1. reaction of Nb(OH)₂Cl₃ with H₂O to form Nb(OH)₃Cl₂ and HCl in the gas phase: transition-state theory with Eckart tunneling on ωB97M-V//ωB97X-D3(BJ) (remark: this method missed its lab check on rates) log10(k_∞/k_coll) at 100 °C -4.9, log10(k_∞/k_coll) at 200 °C -4.8, log10(k_∞/k_coll) at 300 °C -4.6, log10(k_∞/k_coll) at 400 °C -4.5
2. the gas-phase protolysis GeCl4 + (CH3)2NNH2 → GeCl3NHN(CH3)2 + HCl: transition-state theory with Eckart tunneling on ωB97M-V//ωB97X-D3(BJ) (remark: this method missed its lab check on rates) log10(k_∞/k_coll) at 100 °C -13.7, log10(k_∞/k_coll) at 200 °C -12.1, log10(k_∞/k_coll) at 300 °C -11.0, log10(k_∞/k_coll) at 400 °C -10.2
3. gas-phase reaction of platinum acetylacetonate, Pt(acac)2, with atomic chlorine to form Pt(CH₃C(O)CHC(CH₂)O)(acac) and HCl, acac: acetylacetonate: transition-state theory with Eckart tunneling on ωB97M-V//ωB97X-D3(BJ) (remark: not checked against measurements) log10(k_∞/k_coll) at 100 °C -1.3, log10(k_∞/k_coll) at 200 °C -1.5, log10(k_∞/k_coll) at 300 °C -1.6, log10(k_∞/k_coll) at 400 °C -1.6
4. reaction of InH(CH₃)₂ with H₂ to form InH₂(CH₃) and CH₄ in the gas phase: transition-state theory with Eckart tunneling on ωB97M-V//ωB97X-D3(BJ) (remark: this method missed its lab check on rates) log10(k_∞/k_coll) at 100 °C -22.7, log10(k_∞/k_coll) at 200 °C -18.8, log10(k_∞/k_coll) at 300 °C -16.2, log10(k_∞/k_coll) at 400 °C -14.3
5. gas-phase reaction Ru(CH₂CHCH₂)₂(COD) + Si₂H₆ → RuH(CH₂CHCH₂)(COD) + CH₂CHCH₂SiH₂SiH₃, cod: 1,5-cyclooctadiene: transition-state theory with Eckart tunneling on ωB97M-V//ωB97X-D3(BJ) (remark: not checked against measurements) log10(k_∞/k_coll) at 100 °C -20.4, log10(k_∞/k_coll) at 200 °C -17.2, log10(k_∞/k_coll) at 300 °C -15.1, log10(k_∞/k_coll) at 400 °C -13.6
6. reaction of SiHCl₂OH with H₂O to form SiHCl(OH)₂ and HCl in the gas phase: transition-state theory with Eckart tunneling on ωB97M-V//ωB97X-D3(BJ) (remark: this method missed its lab check on rates; part of the path wasn't followed, so the barrier may be higher) log10(k_∞/k_coll) at 100 °C -12.5, log10(k_∞/k_coll) at 200 °C -10.9, log10(k_∞/k_coll) at 300 °C -9.9, log10(k_∞/k_coll) at 400 °C -9.1
7. gas-phase addition of NH₃ to MoO₂(acac)2 giving Mo(NH₂O)(acac)2(OH), acac: acetylacetonate: transition-state theory with Eckart tunneling on ωB97M-V//ωB97X-D3(BJ) (remark: not checked against measurements; needs a change of spin, so may be far slower; may be far slower at low pressure; a path in another spin may be far faster) common logarithm of the high-pressure-limit reaction probability per collision at 100 °C on the triplet potential energy surface -43.2, common logarithm of the high-pressure-limit reaction probability per collision at 200 °C on the triplet potential energy surface -35.0, common logarithm of the high-pressure-limit reaction probability per collision at 300 °C on the triplet potential energy surface -29.6, common logarithm of the high-pressure-limit reaction probability per collision at 400 °C on the triplet potential energy surface -25.8
8. the gas-phase protolysis TaI5 + (CH3)3CNH2 → Ta((CH3)3CNH)I4 + HI: transition-state theory with Eckart tunneling on ωB97M-V//ωB97X-D3(BJ) (remark: this method missed its lab check on rates) log10(k_∞/k_coll) at 100 °C -11.3, log10(k_∞/k_coll) at 200 °C -10.3, log10(k_∞/k_coll) at 300 °C -9.6, log10(k_∞/k_coll) at 400 °C -9.1
9. gas-phase protolysis Pt(CH3)3Cp + HBr → Pt(CH3)2CpBr + CH4: transition-state theory with Eckart tunneling on ωB97M-V//ωB97X-D3(BJ) (remark: this method missed its lab check on rates) log10(k_∞/k_coll) at 100 °C -18.9, log10(k_∞/k_coll) at 200 °C -16.0, log10(k_∞/k_coll) at 300 °C -14.0, log10(k_∞/k_coll) at 400 °C -12.6
10. the gas-phase insertion MoOCl3 + SiF2 → MoO(SiClF2)Cl2: transition-state theory with Eckart tunneling on ωB97M-V//ωB97X-D3(BJ) (remark: this method missed its lab check on rates; in ωB97M-V at 300 °C it's limited by collisions, so only an upper bound; overstated, as the saddle lies below the reactants; may be far slower at low pressure) log10(k_∞/k_coll) at 100 °C 0.0, log10(k_∞/k_coll) at 200 °C 0.0, log10(k_∞/k_coll) at 300 °C 0.0, log10(k_∞/k_coll) at 400 °C 0.0
11. the gas-phase protolysis RhF6 + CH3OH → Rh(CH3O)F5 + HF: transition-state theory with Eckart tunneling on ωB97M-V//ωB97X-D3(BJ) (remark: this method missed its lab check on rates; in ωB97M-V at 300 °C it's limited by collisions, so only an upper bound; a structure keeps a stray imaginary mode; needs a change of spin, so may be far slower; overstated, as the saddle lies below the reactants) high-pressure-limit log10 reaction probability per collision at 100 °C on the quartet surface 0.0, high-pressure-limit log10 reaction probability per collision at 200 °C on the quartet surface 0.0, high-pressure-limit log10 reaction probability per collision at 300 °C on the quartet surface 0.0, high-pressure-limit log10 reaction probability per collision at 400 °C on the quartet surface 0.0
12. gas-phase reaction Hf(CH3)2Cp2 + SiH3OSiOSiH3 → Hf(Si(CH3)(OSiH3)2)(CH3)Cp2, second reactant: a molecular model of a twofold Si, which is a silylene; surface modeled: silica: transition-state theory with Eckart tunneling on ωB97M-V//ωB97X-D3(BJ) (remark: not checked against measurements; overstated, as the saddle lies below the reactants) log10(k_∞/k_coll) at 100 °C -4.9, log10(k_∞/k_coll) at 200 °C -5.4, log10(k_∞/k_coll) at 300 °C -5.7, log10(k_∞/k_coll) at 400 °C -5.9
13. gas-phase silylation Ti(CH3)2Cp2 + SiH4 → Ti(SiH3)(CH3)Cp2 + CH4: transition-state theory with Eckart tunneling on ωB97M-V//ωB97X-D3(BJ) (remark: not checked against measurements) log10(k_∞/k_coll) at 100 °C -22.8, log10(k_∞/k_coll) at 200 °C -19.1, log10(k_∞/k_coll) at 300 °C -16.8, log10(k_∞/k_coll) at 400 °C -15.1
14. the gas-phase protolysis ReF6 + (CH3)3CNH2 → Re((CH3)3CNH)F5 + HF: transition-state theory with Eckart tunneling on ωB97M-V//ωB97X-D3(BJ) (remark: this method missed its lab check on rates; strong spin-orbit coupling is left out) log10(k_∞/k_coll) at 100 °C -13.0, log10(k_∞/k_coll) at 200 °C -11.6, log10(k_∞/k_coll) at 300 °C -10.7, log10(k_∞/k_coll) at 400 °C -10.0
15. reaction of AlH(CH₃)₂ with H₂O₂ to form AlH(CH₃)(OOH) and CH₄ in the gas phase: transition-state theory with Eckart tunneling on ωB97M-V//ωB97X-D3(BJ) (remark: this method missed its lab check on rates; overstated, as the saddle lies below the reactants) log10(k_∞/k_coll) at 100 °C -4.5, log10(k_∞/k_coll) at 200 °C -4.6, log10(k_∞/k_coll) at 300 °C -4.6, log10(k_∞/k_coll) at 400 °C -4.6
16. reaction of Ta(CH₃)₃(NH₂)Cl with NH₃ to form Ta(CH₃)₃(NH₂)₂ and HCl in the gas phase: transition-state theory with Eckart tunneling on ωB97M-V//ωB97X-D3(BJ) (remark: this method missed its lab check on rates; a lower saddle may exist) log10(k_∞/k_coll) at 100 °C -14.1, log10(k_∞/k_coll) at 200 °C -12.1, log10(k_∞/k_coll) at 300 °C -10.8, log10(k_∞/k_coll) at 400 °C -9.8